Simulation summary

Within HSE06 on r²SCAN geometries, Be dopant on the Ga sublattice at the As-core Lomer dislocation (pure edge) in cubic gallium arsenide (F-43m, #216) (Burgers vector 1/2⟨110⟩, line along ⟨110⟩, glide plane (001), core structure: 5/7 ring, one defect per 16.0 Å of line) (remark: not checked against measurements; the crystal between the cell's cores is strongly sheared) is found to have a most stable charge state at the dislocation core with the Fermi level 47% of the way up the gap of -1 e and a most stable charge state in the bulk with the Fermi level 47% of the way up the gap of -1 e. Within HSE06 on r²SCAN geometries, Te on P's site at the P core of the 30° Shockley partial in InP (F-43m) (Burgers vector 1/6⟨112⟩, line along ⟨110⟩, glide plane (111), core structure: glide set, with its core atoms paired along the line, one defect per 16.7 Å of line) (remark: not checked against measurements) is found to have an equilibrium charge state q at the dislocation core for E_F = E_VBM + E_g/2 of 1 e and an equilibrium charge state q in the bulk for E_F = E_VBM + E_g/2 of 1 e. Within HSE06 on r²SCAN geometries, Ag_Si at a Lomer edge dislocation in cubic silicon (Fd-3m, #227) (Burgers vector 1/2⟨110⟩, line along ⟨110⟩, glide plane (001), core structure: 5/7 ring, one defect per 15.4 Å of line) (remark: not checked against measurements; the crystal between the cell's cores is strongly sheared) is found to have an equilibrium charge state q at the dislocation core for E_F = E_VBM + E_g/2 of -1 e, an equilibrium charge state q in the bulk for E_F = E_VBM + E_g/2 of 0.00 e, a (0/-1) transition level above the bulk valence band maximum for the defect at the dislocation core of 0.38 eV, a (-1/-2) transition level above the bulk valence band maximum for the defect at the dislocation core of 0.80 eV, a charge transition level ε(+1/0) in the bulk, relative to the VBM of 0.16 eV and a charge transition level ε(0/-1) in the bulk, relative to the VBM of 0.78 eV. Ti on Ga's site at the threading mixed (a+c) dislocation in GaN (P63mc) (Burgers vector 1/3⟨11-23⟩, line along [0001], glide plane (1-100), lowest core structure found, one defect per 10.4 Å of line) was studied in HSE06 on r²SCAN geometries (remark: not checked against measurements), where its equilibrium charge state q at the dislocation core for E_F = E_VBM + E_g/2 equals 1 e, its equilibrium charge state q in the bulk for E_F = E_VBM + E_g/2 equals 1 e, its (+1/-1) transition level above the bulk valence band maximum for the defect at the dislocation core equals 2.40 eV and its charge transition level ε(+1/0) in the bulk, relative to the VBM equals 2.94 eV.